Simulation summary

NbTi4N4 (I4/m) by r2SCAN → net magnetic moment 0.0 μB/atom
Rh4Si3As (Pm) by r2SCAN → spin polarisation of the current, negative for the minority spin 0.00 %, lowest plasma frequency of any direction 1.65 eV, highest plasma frequency of any direction 5.16 eV, resistivity times mean free path 26.5 10⁻¹⁶ Ω m², resistivity times mean free path, along the best axis 12.4 10⁻¹⁶ Ω m², resistivity times mean free path, along the worst axis 84.7 10⁻¹⁶ Ω m²